formula  symmetry  case  method  remark  result  lab value
GeSb2Se2Te2  R3m  Al substitutional on Ge, 1 in 4  SevenNet-l3i5 (machine-learned potential)  doubtful: it includes the strain energy of another functional's geometry  substitution energy E_sub -0.58 eV  -
Cs2PtBr6  -  (110)-cut slab, about 8 Å thick, with F for the outermost Br  r²SCAN+rVV10  -  E_vac − E_CBM 4.13 eV  -
Al4B2O  Cm  -  SCAN  doubtful: it includes the strain energy of another functional's geometry  E_form -0.40 eV atom⁻¹  -
(010) marcasite-type OsP2 surface  Pnnm  11.8 Å film  HSE06  -  calculated lowest direct band-gap energy E_dir 1.314 eV  -
GaSn7Ge8  P-4m2  far pair  GFN1-xTB (tight binding)  -  pair association energy (negative favors association) 0.276 eV  -
(100) BaCdSbF surface  P4/nmm  9.3 Å film  HSE06@PBE  -  calculated lowest direct band-gap energy E_dir 1.311 eV  -
GaBP2  P3m1  neutral P-site vacancy (next to 3 B and 1 Ga), 36-atom cell  RPBE  -  total magnetic moment per cell 0.926 Bohr magnetons; largest atomic spin magnetic moment 0.039 Bohr magnetons  -
Cu2CdSnTe2S2  Fmm2  -  LDA  doubtful: it includes the strain energy of another functional's geometry  alloy formation enthalpy from the I-42m parent compounds Cu2CdSnTe4 and Cu2CdSnS4 45.00 meV/atom  -
Sn2BiSb3Te8  Cm  -  HSE06@PBE  doubtful: the step to a band edge, which was taken from another method's bands, may not hold here  calculated band gap 0.29 eV  -
MgCdGa4O8  F-43m  -  SevenNet-l3i5 (machine-learned potential)  -  volume 11.4 Å3/atom  -
(010) CoCuSi2 surface  Pmc21  16.9 Å film  AM05  -  calculated band gap 0.00 eV  -
Tc2Al  I4/mmm  -  PBEsol  -  length of lattice vector a 2.952 angstrom; lattice constant c 9.471 angstrom  a = 2.977, c = 9.476 Å (MoSi2 type)